Computed values

[RPBE//rev-vdW-DF2] breakdown of Ru(CO)4* into Ru(CO)3* and CO* on an Ru(0001) surface carrying a preadsorbed O layer of 7.9 atoms per nm², supercell area of 1.02 nm²: barrier height from the adsorbed reactant to the transition state = 0.10 eV, reverse Ea relative to isolated adsorbed products = 0.47 eV, ETS relative to the gas-phase reactant = -0.79 eV
[r²SCAN] Hf0.5Zr0.5O2:Ge (9.38 cat%) in the monoclinic P21/c phase, zero external stress, random alloy modelled by one Zr15Hf14Ge3O64 SQS (remark: not checked against measurements): mean optical dielectric constant = 4.65